Simulation summary

PBEsol+SOC run on CoCu₄Ni₃ (P4mm, tetragonal) finished: calculated band gap = 0.00 eV
PBEsol+SOC run on CdNi₂Pd (P4/mmm, tetragonal) finished: calculated band gap = 0.00 eV
vdW-DF-C09 run on Pt5CuP (P4/mmm), +1.5% biaxial strain in the (001) plane finished: calculated band gap = 0.00 eV
rev-vdW-DF2 run on BaS₃Sr₂ (C2/c, monoclinic) finished: calculated band gap = 2.53 eV
HISS run on Al₃Co₄Ta (P4/mmm, tetragonal) finished: calculated band gap = 0.00 eV
PBE0 run on F₆MgSn (P312, trigonal) finished: calculated band gap = 8.25 eV
r²SCAN+rVV10 run on ClISn (Pnma, orthorhombic), under uniaxial strain of +1% in the [010] direction finished: calculated band gap = 2.67 eV
r²SCAN run on CrZn3 (I4/mmm), no spin finished: calculated band gap = 0.00 eV